cubic Sc2O3 (Ia-3), vacancy of O next to a vacancy of Sc, charge -1, on the Sc site with 6 O at 2.08 to 2.16 Å, atom: Sc with 6 O at 1.99 to 2.23 Å, 3.1 Å from the defect by r2SCAN meta-GGA → net Bader charge on Sc in the ground state 2.07 e, shift in the QTAIM atomic charge of Sc from its value in the defect-free crystal -0.01 e